Computed values

Within rev-vdW-DF2, Se_W in free-standing monolayer Janus 2H-WSSe (remark: not checked against measurements) is found to have a formation energy when neutral (from solid Se and bcc W) of 5.32 eV. an isolated Mo adatom on Ta(110) with 25% Si in the top layer was studied in transition-state theory on PBEsol with r²SCAN+rVV10's prefactor (remark: not checked against measurements; the added element's arrangement is assumed; the prefactor is assumed, and may be tenfold off), where its surface exchange rate per path for the adatom at 25 °C equals 0.00062 s⁻¹, its surface exchange rate per path for the adatom at 100 °C equals 1.0 s⁻¹, its surface exchange rate per path for the adatom at 250 °C equals 4600 s⁻¹ and its surface exchange rate per path for the adatom at 400 °C equals 500000 s⁻¹. ZrO2:(Y,Nb) in the polar Pca2₁ phase, on 6.25% and 6.25% of cation sites respectively (mechanically free, single Zr28Y2Nb2O64 SQS, monodomain, long axis as 1, polarization as 3, sign of P taken from the fluorite reference) was studied in r²SCAN+rVV10 (remark: not checked against measurements), where its elastic modulus C44 equals 85 GPa, its elastic modulus C55 equals 85 GPa and its elastic modulus C66 equals 122 GPa. Within r²SCAN+rVV10, one Re atom on defect-free freestanding single-layer InSe (remark: not checked against measurements; may not be converged; a trap on the path costs more to leave) is found to have a barrier to cross the sheet from its landing position of 0.17 eV. The reaction Ru(tmm)(CO)3 → Ru(tmm)(CO)2* + CO (Ru(tmm)(CO)3 = tricarbonyl(trimethylenemethane)ruthenium) on H/Si(100)-(2×1) at one H per dimer atom (in-plane cell area 1.18 nm²) was studied in rev-vdW-DF2//r²SCAN+rVV10 (remark: not checked against measurements), where its reaction energy with the products still adsorbed, referenced to the separated reactants equals 0.43 eV, its ΔE, separated reactants → separated products equals 0.60 eV and its product desorption energy equals 0.18 eV. Ge on Ti's site in C54 TiSi2 in Fddd was studied in RPBE (remark: not checked against measurements), where its relaxation volume equals 6.6 Å3, its dE_f/dε for biaxial strain in the (001) plane, tension positive equals -16 meV/% and its slope of defect formation energy vs. axial tensile strain, uniaxial stress in the [100] direction equals 21 meV/%. An O atom (bonded to 1 In and 2 Zn; 2.74 Å from the defect) at interstitial H (charge -1; as H on metal; nearest metals In at 1.9 Å, In at 1.9 Å, In at 3.0 Å, In at 3.1 Å and In at 3.4 Å) in amorphous In-Zn mixed oxide with a molar In-to-Zn ratio of 2:1 was studied in r²SCAN (remark: not checked against measurements; a learned potential made the glass; the structure isn't a minimum in HSE06; usually not the lowest form at this charge; without the cell's charged background, about 0.2 eV higher per unit of positive charge; with the core hole its sign may differ), where its initial-state O 1s binding energy relative to the average for oxygen in the defect-free film equals -0.63 eV and its initial-state contribution to the O 1s binding energy shift, referenced to the same atom with no defect present equals -0.06 eV. An O atom (bonded to 2 In, 1 Ga and 1 Zn; 3.78 Å from the defect) at interstitial H (charge -1; as a hydroxyl; nearest metals Zn at 2.4 Å, Zn at 2.5 Å, In at 2.6 Å, In at 2.6 Å and In at 3.1 Å) in amorphous 5:1:6 indium-gallium-zinc oxide was studied in r²SCAN (remark: not checked against measurements; a learned potential made the glass; it may ionize in a larger cell; metals trap two of the electrons, and in HSE06 such forms are almost never as stable as charge +1; includes a lasting rearrangement of the glass; without the cell's charged background, about 0.2 eV higher per unit of positive charge; with the core hole its sign may differ), where its initial-state O 1s binding energy relative to the average for oxygen in the defect-free film equals 0.17 eV and its initial-state contribution to the O 1s binding energy shift, referenced to the same atom with no defect present equals 0.02 eV.